{"compound": "triclinic Zn2Mg2Si4P3N5", "space_group": "P1, No. 1", "system": "-1% uniaxial strain parallel to [100]", "method": "GGA-PBE", "longest distance from P to its first shell of neighbours [Å]": 2.418, "mean transverse strain [%]": 0.283}
{"compound": "monoclinic Al2B4N5P", "space_group": "Cm, No. 8", "system": "(001)-plane biaxial strain: -0.8%", "method": "rev-vdW-DF2", "longest distance from P to its first shell of neighbours [Å]": 1.959, "strain normal to the (001) plane [%]": 1.990}
{"compound": "orthorhombic Fe4Ba2P3Br3", "space_group": "Amm2, No. 38", "method": "GGA-PBEsol", "longest distance from P to its first shell of neighbours [Å]": 2.313}
{"compound": "monoclinic GaB4P5", "space_group": "Cm, No. 8", "system": "(001)-plane biaxial strain: +2.4%", "method": "GGA-PBEsol", "longest distance from P to its first shell of neighbours [Å]": 2.059, "strain normal to the (001) plane [%]": -0.997}